{"formula": "reaction of adsorbed HI with adsorbed Cl to give adsorbed HCl and adsorbed I on Ir(111) pre-covered with 7.8 Cl atoms per nm²", "case": "supercell area of 1.03 nm²", "xc": "r2SCAN+rVV10//rev-vdW-DF2", "remark": "the same calculation in rev-vdW-DF2 missed its lab check on clean surfaces' barriers; the layer rearranges into a higher form than its reference, and a lower one may exist; the barrier may be too high, as the path starts above the reactants' lowest state; the search may have missed a lower arrangement of the layer", "activation barrier from the separately adsorbed reactants [eV]": 1.11, "reverse activation barrier from the separately adsorbed products [eV]": 1.85}